r2SCAN with semicore states predicts that a Ga atom (bonded to 4 O at 1.79 to 1.90 Å) in a-InGaZnO4 obtained at a quenching rate of 3 K ps⁻¹ (quenched sample no. 3, free of defects) (remark: such values missed their lab check; a learned potential made the glass) has a ⁷¹Ga quadrupolar coupling constant C_Q of 14.3 MHz.